| formula | space group | system | method | remark | result |
|---|---|---|---|---|---|
| Ta₂AlC | P6₃/mmc | Ni hopping between interstitial positions | DFT (r2SCAN) | - | μ(Ni) in the lowest-energy state 0 Bohr magnetons; relaxation volume Ω_rel of the lowest-energy state 6.9 Å3; closest Ni-Al contact in the lowest-energy structure 2.18 angstrom; closest Ni-Ta contact in the lowest-energy structure 2.80 angstrom |
| La₂O₃(0001) (hexagonal, hydroxylated, 10.0 OH/nm²) | - | Cl atom (in Cl2HSi; bonded to Si; accepting an H bond from O; one of 2 alike) of reacted SiHCl3 (split into Cl2HSi (on O) and Cl (on La)), coverage 0.83 per nm² | r2SCAN ΔSCF on r2SCAN+rVV10 geometries | not checked against measurements; one of several forms of this termination; the surface is metastable, as it has a lower form; other products may be lower | initial-state contribution to the chlorine 2p3/2 chemical shift from chlorine bonded to silicon in SiHCl₃ vapour -1.50 eV |
| bare β-Si3N4(0001) | - | surface Si atom (bonded to 3 N, and to F of the adsorbate; 0.2 Å below the adsorbate-free surface's top heavy atom; Si-N 1.72 to 1.78 Å, Si-adsorbate F 1.56 Å) beside reacted SF6 (split into F2S (on N) and 4 × F (on Si)), coverage 0.67 per nm² | HSE06 ΔSCF on r2SCAN+rVV10 geometries | its lab check passed, but had no case like this; the surface is metastable, as it has a lower form; other products may be lower | binding energy E_b of the silicon 2p3/2 level with respect to the vacuum level of the surface without adsorbates (calibrated to one measured line) 108.15 eV; Si 2p3/2 chemical shift referenced to the substrate's own Si 2p3/2 line 1.34 eV |
| Rh | Fm-3m | niobium atoms randomly occupying rhodium lattice sites, 5.8 per 100 lattice sites | DFT-PBEsol | - | ρ 12.4 g/cm^3; volume change relative to the perfect crystal with the same number of lattice sites (uncertainty at least 0.5 percentage points) 1.7 % |